Q: What does HSE06 ΔSCF on r²SCAN+rVV10 geometries give for an O atom (bonded to C; one of 4 alike) of intact adsorbed Mo(CO)6 on bare TiO2 anatase (101) surface (θ = 0.86 nm⁻²) (remark: not checked against measurements)?
A: The ΔEB(O 1s) vs. O bonded to C in gas-phase molybdenum hexacarbonyl is -0.22 eV.

Q: What does DFT-r2SCAN give for the aluminum–vacancy complex (AlGa–VGa) in wurtzite GaN (charge -3, C1 symmetry, local vibrational mode: the 5th highest of 5 found about its light atoms, in a phonon gap)?
A: The mode kinetic energy fraction on the defect Al is 0.50, the fractional contribution to the kinetic energy of the mode from one nitrogen atom located 1.91 Å from the defect aluminum is 0.07, the mode KE fraction on one nearby Ga is 0.06, the fractional contribution to the kinetic energy of the mode from one nitrogen atom located 1.92 Å from the defect aluminum is 0.04, the fractional contribution to the kinetic energy of the mode from one nitrogen atom located 1.79 Å from the defect aluminum is 0.04 and the vibration angle of the defect's Al atom with respect to the c-axis is 28 degrees.

Q: What does DFT-HSE06 give for S on C's site next to interstitial O in 4H-SiC in P63mc (in its lowest form at each charge) (remark: not checked against measurements)?
A: The lowest principal value of the force dipole tensor at defect charge q = 0 (positive when it dilates the crystal) is 23.8 eV, the second-largest principal component of the elastic dipole tensor for charge state 0 (positive if the defect expands the lattice) is 24.9 eV and the largest principal value of the elastic dipole tensor in charge state 0 (positive for lattice expansion) is 28.5 eV.

Q: What does r²SCAN + harmonic transition-state theory give for diffusion of interstitial carbon in HfB2 in P6/mmm (direction of minimum diffusion coefficient: [001]) (remark: not checked against measurements; most of the impurity would be trapped at vacancies, so a measured diffusivity would be lower)?
A: The common logarithm of the diffusion constant in m² s⁻¹ at 100 °C is -35.3, the common logarithm of the diffusion constant in m² s⁻¹ at 400 °C is -22.1, the common logarithm of the diffusion constant in m² s⁻¹ at 800 °C is -16.0, the diffusion Ea (local Arrhenius slope, 400 °C) is 2.18 eV and the log₁₀[D₀/(m² s⁻¹)] at 400 °C is -5.8.

Q: What does LAK ΔSCF on r²SCAN geometries give for a Ga atom (with a share of the trapped electrons; neighbours O at 1.88, 1.91 and 1.93 Å; nearest metal In at 2.66 Å; 1.38 Å from the defect) at an O vacancy (charge 0; the missing O was bonded to 1 In and 2 Ga; nearest metals Ga at 1.4 Å, In at 2.0 Å, Ga at 2.7 Å, Ga at 2.9 Å and Ga at 3.3 Å) in amorphous indium gallium oxide with an atomic In:Ga ratio of 1:5 (remark: not checked against measurements; a learned potential made the glass)?
A: The Ga 2p chemical shift in binding energy, referenced to the average of all Ga sites in the defect-free film is -0.52 eV.

Task: estimate the r²SCAN+rVV10 result for a free-standing (100) film of 6 cation layers cut from polar orthorhombic (Pca21) HfO2 (polar axis c, 1×2 cell, bare, doped with 1 Ca for Hf and 1 O vacancy per 51 Å² cell, dopants in the outermost cation layer) (remark: not checked against measurements; the doped film is only metastable; the k-mesh can miss a band edge).
Answer: vacuum level on the side nearer the dopants minus the valence band edge energy 6.78 eV, ionisation energy of the far face 7.67 eV, electron affinity (E_vac − EC), near-dopant face 2.57 eV, E_vac − E_CBM at the far surface 3.47 eV and calculated energy band gap (counting any surface states) 4.2 eV

Q: What does DFT-r2SCAN give for Hf at the Σ5 (001) twist grain boundary in bcc Mo (area per solute atom of 0.99 nm²) (remark: only its sign was checked against measurements)?
A: The Rice-Wang change in work of separation per solute atom, solute at its most stable site on either fracture surface (negative if embrittling) is -0.33 eV and the work of separation with solute minus that without, per area (solute at the most stable site of either fracture surface) is -0.05 J/m2.

Task: estimate the optB88-vdW//rev-vdW-DF2 result for the reaction Ru(acac)2(CO)2(g) + 2 Al(CH3)3(g) → Ru(s) + 2 Al(acac)(CH3)2(g) + CH3CCH(g) + HCHO(g) + 1/2 O2(g) (acac: acetylacetonate) (remark: this method missed its lab check, putting depositions too far uphill).
Answer: E_elec(products) − E_elec(reactants) 0.61 eV, ΔG_rxn (200 °C, each gas at 1 bar) -0.33 eV, ΔG_rxn (300 °C, each gas at 1 bar) -0.50 eV and ΔG_rxn (400 °C, each gas at 1 bar) -0.68 eV

Q: What does r²SCAN+rVV10//rev-vdW-DF2 give for the reaction ScCp3* → Sc(cyclo[CCHCHCHCH])Cp2* + H* on Al/Sc-terminated Al3Sc(111) precovered with 6.9 CH3 per nm² (cell cross-section 2.03 nm^2) (remark: the same calculation in rev-vdW-DF2 missed its lab check on clean surfaces' barriers; the surface itself rearranges; the layer rearranges into a higher form than its reference, and a lower one may exist)?
A: The Ea from the adsorbed reactant is 1.30 eV and the apparent activation barrier, referenced to the gas-phase reactant is 0.67 eV.

Task: estimate the r²SCAN on HSE06 geometries result for As on Ge's site next to As on Ge's site in rutile GeO2 in P42/mnm (charge +1, spin 1/2, about C2v symmetry) (remark: this charge is never the stable one).
Answer: sum of As atomic spin populations 0.29 electrons, sum of Ge atomic spin populations 0.10 electrons and sum of O atomic spin populations 0.62 electrons

Q: What does PBEsol on HSE06 geometries give for the silicon–titanium complex (SiAl–TiAl) in 2H-AlN (charge -1, spin 3/2, about C1 symmetry, nucleus: Al with 4 N at 1.82 to 1.91 Å, 3.32 Å from the atom with the most spin)?
A: The aluminum-27 nuclear quadrupole coupling eQV_zz/h is -5.65 MHz and the N↑ − N↓ in the atom's Voronoi cell is 0.017 electrons.

Task: estimate the BEEF-vdW on rev-vdW-DF2 geometries result for an ordered monolayer of the carboxylic acid C13H26O2 (R-COOH → RCOO* + H*, R = dodecyl, H* on a surface anion) on bare hexagonal La2O3(0001) (surface density 4.99 molecules per nm², 2 in each cell) (remark: this kind of calculation missed its lab check; such changes were mostly too negative; includes a rearrangement of the surface).
Answer: work function shift ΔΦ on coating (vacuum-level step, excluding band bending) -0.31 eV